First-principles data

1. MgTl2As2 in R-3m: PBE mass per unit volume 6.959 g/cm^3, ⟨d_NN⟩ 2.853 Å, lattice constant a 4.256 Å, c 26.60 Å, average distance from the Tl site to its 4 nearest neighbors 2.910 Å
2. Ge₅C₃ in P3m1: PBE mass per unit volume 5.614 g/cm^3, ⟨d_NN⟩ 2.011 Å, lattice constant a 3.354 Å, average distance from the C site to its 4 nearest neighbors 1.972 Å
3. FeSbS₄ in P6̄m2: PBE+D3(BJ) mass per unit volume 4.485 g/cm^3, ⟨d_NN⟩ 2.473 Å, lattice constant a 3.398 Å, c 11.32 Å, average distance from the Sb site to its 6 nearest neighbors 2.631 Å
4. filled skutterudite Fe₄LaP₁₂, (001) plane strained biaxially by -0.5%: PBEsol mass per unit volume 5.292 g/cm^3, ⟨d_NN⟩ 2.260 Å, shortest Fe nearest-neighbour distance 2.214 Å, maximum distance from Fe to its first-shell neighbors 2.222 Å, out-of-plane strain ε_⊥ for the (001) orientation 0.233 % [experimental value: unstrained Fe4LaP12 (Im-3): density = 5.08 g/cm³ (X-ray density, X-ray diffraction)]
5. GaZnPtCa in R3m: PBEsol mass per unit volume 7.540 g/cm^3, ⟨d_NN⟩ 2.644 Å, lattice constant a 4.343 Å, c 14.98 Å, average distance from the Ca site to its 11 nearest neighbors 3.171 Å
6. AlCrCl₆ in R3: rev-vdW-DF2 mass per unit volume 2.757 g/cm^3, ⟨d_NN⟩ 2.331 Å, lattice constant a 5.943 Å, c 17.23 Å, average distance from the Al site to its 6 nearest neighbors 2.330 Å
7. MnCdSeTe in R3m, ↑↓↑↓ spin stacking of (101̄1) planes: PBEsol mass per unit volume 5.456 g/cm^3, ⟨d_NN⟩ 2.593 Å
8. Mo₂InCsO₈ in P3̄m1: PBEsol mass per unit volume 3.921 g/cm^3, ⟨d_NN⟩ 1.911 Å, lattice constant a 5.876 Å, c 8.038 Å, average distance from the In site to its 6 nearest neighbors 2.132 Å